Calculated properties

- InTiZrN (P3̄m1), (101̄1)-oriented surface: r²SCAN surface energy 1.59 J/m²
- Mn₂Mg₁₁O₁₃ (Immm): r2SCAN+U largest atomic moment 4.15 μB, magnetisation 0.00 T, lead of parallel spins over the best other order -51 meV per magnetic atom